Computed values

r2SCAN on HSE06 geometries run on α-Al2O3 (R-3c, no. 167), Ir-for-Al substitution, charge +3, spin 3/2, about C3 symmetry, nucleus: O with 1 Ir at 1.87 Å and 3 Al at 1.93 to 2.12 Å, 1.87 Å from the atom with the most spin, mean of 3 alike finished: quadrupole coupling eQVzz/h of ¹⁷O = -3.87 MHz, net spin on the atom (in its Voronoi cell) = 0.283 electrons
r2SCAN run on 4H-SiC (P6_3mc, no. 186), O interstitial complexed with a P-for-Si substitution, 4H polytype, charge -1, Cs symmetry, atom: the defect's O, with 1 P and 3 Si as neighbours finished: single-atom (Einstein) wavenumber (stiffest axis, with all other atoms held) = 655 cm-1, single-atom (Einstein) wavenumber (middle axis, with all other atoms held) = 618 cm-1, single-atom (Einstein) wavenumber (softest axis, with all other atoms held) = 610 cm-1
r2SCAN run on amorphous In-Ga mixed oxide with a molar In-to-Ga ratio of 1:5, Ga atom (bonded to 4 O; 3.67 Å from the defect) at an O vacancy (charge 0; the missing O was bonded to 1 In and 2 Ga; nearest metals In at 1.4 Å, Ga at 1.5 Å, Ga at 2.5 Å, In at 3.4 Å and Ga at 3.6 Å) (remark: such values missed their lab check; a learned potential made the glass) finished: quadrupole coupling C_Q of ⁷¹Ga = -17.3 MHz, field-gradient asymmetry η = 0.44
HSE06 run on cubic diamond (C), substitutional Li, charge 0, spin 3/2, about C3v symmetry, nucleus: C with 3 C at 1.49 Å and 1 Li at 1.78 Å, 2.93 Å from the atom with the most spin, mean of 3 alike finished: principal ¹³C hyperfine value (smallest in size) = 17.3 MHz, principal ¹³C hyperfine value (middle in size) = 17.3 MHz, principal ¹³C hyperfine value (largest in size) = 71.4 MHz, core-polarization part of the isotropic ¹³C hyperfine coupling = -20.7 MHz
r2SCAN+rVV10 run on a bilayer of GaSe-type Ga2SSe (S-Ga-Ga-Se from the bottom) on ZrS2 sliding from AbC AbbA to AbC BccB stacking, sites lettered from the bottom, anions in capitals, strained to a common lattice (remark: not checked against measurements) finished: lattice constant = 3.670 Å, biaxial strain of the ZrS2 layer = -0.18 %, biaxial strain of the GaSe-type Ga2SSe (S-Ga-Ga-Se from the bottom) layer = 0.16 %, magnitude of the electrostatic potential step across a lone GaSe-type Ga2SSe layer on this lattice = 0.215 V, change in the electrostatic potential step (vacuum above minus below) = -13.9 mV, switchable 2D polarization (half the magnitude of the change in the vertical dipole per area) = 0.061 pC/m
HISS run on beta-Si3N4, H interstitial complexed with a H interstitial, total magnetization (μB): 0 for q = +2, 1 for q = +1 (remark: one charge is never the lowest (negative U); the pair isn't bound at some charges; from an extrapolated curve; such values missed their lab check) finished: relaxation energy (charge +1, from the geometry of charge +2) = 2.40 eV
r2SCAN with HSE06 band edges + a polaron self-interaction correction run on rhombohedral BaTiO3, Ta-for-Ti substitution, under the most favourable growth conditions for the dopant, Δμ_Ta = 0 eV and Δμ_Ti = -0.67 eV relative to the elemental phases (remark: not checked against measurements) finished: formation energy with Fermi level at valence band top (charge 0) = 0.10 eV
RPBE//rev-vdW-DF2 run on CH3NC(CH3)N adsorbed on the (100) facet of NiAl with Al as the terminating layer (remark: the same calculation in rev-vdW-DF2 missed its lab check) finished: formation energy (against CH4(g), NH3(g) and H2(g)) = 2.48 eV